orthorhombic PdIrGe₂ [Pmc2₁] / SevenNet-l3i5 (machine-learned potential) / lowest ω_opt(Γ) (< 0 if imaginary): 58.71 cm-1
Rb4SeTe [P4/mmm] / GGA-PBEsol / static k value: 6.1
orthorhombic Ni₃Au₃Pd₂ [C222] / GGA-PBEsol / theoretical E_gap: 0.00 eV
rhombohedral Mg₃In₂Se₆ [R3] / GGA-PBEsol / C44: 13.17 GPa / highest phonon frequency at q = 0 for the cell used in the calculation: 327.8 cm-1 / Voigt-Reuss-Hill Poisson ratio ν_VRH: 0.305 / v_L (polycrystal): 3.365 km s⁻¹ / transverse wave speed c_T in a polycrystalline solid: 1.781 km s⁻¹ / θ_D from the mean sound velocity: 196.2 K
CdAl4As4S [R3m], -0.75% biaxial strain in the (0001) plane / r²SCAN0 / theoretical min. direct gap: 3.369 eV
rhombohedral ordered Ba₀.₈Ca₀.₂Te [R3̄m] / HSE (remark: without LO-TO splitting) / highest phonon wavenumber at q = 0 (without LO–TO splitting): 185 cm-1
orthorhombic RbLi₂Bi [Pmmn] / WC / highest phonon frequency at q = 0 for the cell used in the calculation: 384.4 cm-1
tetragonal CsAgZnTe₂ [I4̄m2] / r²SCAN / hole effective mass m_h* harmonically averaged over directions: 0.454 m₀
rhombohedral CsRbPtH₂ [R3m] / GGA-PBEsol / electron effective mass m*: 0.69 m₀
TiRh5 [Cmmm], +2% uniaxial strain along [001] / r²SCAN / mean atomic volume: 14.0 A^3/atom
TiGaSi [Cmcm], -0.8% uniaxial strain along [010] / GGA-PBEsol / lowest ω_opt(Γ) (< 0 if imaginary): 110.5 cm-1
orthorhombic ordered In₀.₂₅Ga₀.₇₅As₀.₅Sb₀.₅ [Amm2], external pressure of 4 GPa / HSE / theoretical E_gap: 0.42 eV